{"formula": "clean Ru(0001) surface", "case": "C atom (in C6H13S; bonded to 2 H, C and S) of reacted HexSH (split into C6H13S (on Ru) and H (on Ru)), areal coverage of 0.99 per square nanometer", "xc": "PBEsol ΔSCF on r2SCAN+rVV10 geometries", "remark": "its lab check passed, but had no case like this; other products may be lower", "C 1s core-level binding energy relative to E_F (calibrated against one experimental peak) [eV]": 284.89}
{"formula": "Ir(111)-(2×2)-O (θ = 1/4, fcc sites)", "case": "C atom (bonded to 3 H and Pt; 5.4 Å above the adsorbate-free surface's top heavy atom) of intact adsorbed Pt(MeCp)Me3, areal coverage of 0.98 per square nanometer", "xc": "PBEsol ΔSCF on r2SCAN+rVV10 geometries", "remark": "its lab check passed, but had no case like this; a charge-transfer final state, so the main line may lie higher", "C 1s core-level binding energy relative to E_F (calibrated against one experimental peak) [eV]": 284.16}
{"formula": "gaseous trimethyl(methylcyclopentadienyl)platinum (Pt(MeCp)Me3)", "case": "C atom (bonded to 3 H and Pt; one of 3 alike), free gas-phase molecule", "xc": "r2SCAN ΔSCF on r2SCAN+rVV10 geometries", "remark": "its lab check passed, but lacked some of these elements", "C 1s BE (vs. E_vac, one-point calibration to experiment) [eV]": 289.27, "C 1s core-level shift with respect to C bound to 4 H atoms in gaseous CH₄ [eV]": -1.57, "C 1s initial-state shift vs. C bound to 4 H in CH₄(g) [eV]": 0.10, "C 1s core-level shift minus its initial-state part, relative to C bonded to 4 H in gas-phase CH₄ [eV]": -1.67}
{"formula": "dried a-SiO₂ slab with a free OH coverage of 1.4 nm⁻² and strained Si exposed at the surface", "case": "C atom (bonded to H and 2 N; C-N 1.33 Å) of intact adsorbed 1,2,4-triazole, areal coverage of 0.69 per square nanometer", "xc": "HSE06 ΔSCF on r2SCAN+rVV10 geometries", "remark": "its lab check passed, but had no case like this; one small patch, and a learned potential made the glass; the surface is metastable, as it has a lower form; less sure, as electrons probably drifted into a level that the hole pulls down", "C 1s core-level binding energy (CLBE, from the surface's pre-adsorption vacuum level, aligned to one measured peak) [eV]": 294.50}
{"formula": "RuAl(110) (clean surface)", "case": "C atom (bonded to 2 H and 2 C; C-C 1.50 to 1.52 Å) of intact adsorbed Ru(EtCp)2, areal coverage of 1.00 per square nanometer", "xc": "r2SCAN ΔSCF on r2SCAN+rVV10 geometries", "remark": "its lab check passed, but had no case like this; partly dissociated, with a bond stretched by over 18%; at best metastable, as a reacted form is lower", "C 1s core-level binding energy relative to E_F (calibrated against one experimental peak) [eV]": 285.14}
{"formula": "adsorbate-free Si(100) with buckled Si-Si dimers in a p(2×2) arrangement", "case": "C atom (in CH3In; bonded to 3 H and In) of reacted InMe3 (split into CH3In (on Si) and 2 × CH3 (on Si)), areal coverage of 0.85 per square nanometer", "xc": "HSE06 ΔSCF on r2SCAN+rVV10 geometries", "remark": "its lab check passed, but had no case like this; other products may be lower", "C 1s core-level binding energy (CLBE, from the surface's pre-adsorption vacuum level, aligned to one measured peak) [eV]": 288.63}
{"formula": "hydroxylated (1̄11) surface of monoclinic HfO₂ with 2.3 terminal and 2.3 bridging OH groups per nm²", "case": "C atom (bonded to H, 2 C and Ru; one of 5 alike) of intact adsorbed (2,4-dimethylpentadienyl)(ethylcyclopentadienyl)ruthenium, areal coverage of 0.76 per square nanometer", "xc": "PBEsol ΔSCF on r2SCAN+rVV10 geometries", "remark": "its lab check passed, but had no case like this", "C 1s core-level binding energy (CLBE, from the surface's pre-adsorption vacuum level, aligned to one measured peak) [eV]": 289.95}
{"formula": "clean Cu(111) surface", "case": "C atom (bonded to 3 H and Sb; one of 3 alike) of intact adsorbed SbMe3, areal coverage of 1.14 per square nanometer", "xc": "RPBE ΔSCF on r2SCAN+rVV10 geometries", "remark": "its lab check passed, but had no case like this", "C 1s core-level binding energy relative to E_F (calibrated against one experimental peak) [eV]": 284.28}
{"formula": "gaseous bis(cyclopentadienyl)magnesium (MgCp2)", "case": "C atom (bonded to H, 2 C and Mg; one of 10 alike), isolated molecule", "xc": "HSE06 ΔSCF on r2SCAN+rVV10 geometries", "remark": "its lab check passed, but lacked some of these elements", "C 1s BE (vs. E_vac, one-point calibration to experiment) [eV]": 290.01, "C 1s core-level shift with respect to C bound to 4 H atoms in gaseous CH₄ [eV]": -0.83}
{"formula": "gaseous (1,5-cyclooctadiene)dimethylplatinum (PtMe2(cod))", "case": "C atom (bonded to 3 H and Pt; one of 2 alike), free gas-phase molecule", "xc": "HSE06 ΔSCF on r2SCAN+rVV10 geometries", "remark": "its lab check passed, but lacked some of these elements", "C 1s BE (vs. E_vac, one-point calibration to experiment) [eV]": 288.74, "C 1s core-level shift with respect to C bound to 4 H atoms in gaseous CH₄ [eV]": -2.10}
{"formula": "pristine NiSi(010) in the Pnma setting with b as the smallest lattice parameter", "case": "C atom (bonded to 3 H and Al, and to Ni of the surface; C-Al 2.08 Å, C-surface Ni 2.20 Å) of intact adsorbed AlMe3, areal coverage of 0.89 per square nanometer", "xc": "RPBE ΔSCF on r2SCAN+rVV10 geometries", "remark": "its lab check passed, but had no case like this; the thin slab distorts; the surface is metastable, as it has a lower form; at best metastable, as a reacted form is lower", "C 1s core-level binding energy relative to E_F (calibrated against one experimental peak) [eV]": 283.62}
{"formula": "clean Mo(110) surface", "case": "C atom (bonded to 3 H and Si; one of 3 alike) of intact adsorbed SiMe3(OMe), areal coverage of 0.89 per square nanometer", "xc": "RPBE ΔSCF on r2SCAN+rVV10 geometries", "remark": "its lab check passed, but had no case like this; the hole is probably overscreened in this small cell; a charge-transfer final state, so the main line may lie higher", "C 1s core-level binding energy relative to E_F (calibrated against one experimental peak) [eV]": 285.35}